Calculated properties

crystal	space group	functional	calculated bandgap [eV]
Ru5Ni	P4/mmm, no. 123	HSE06	0.0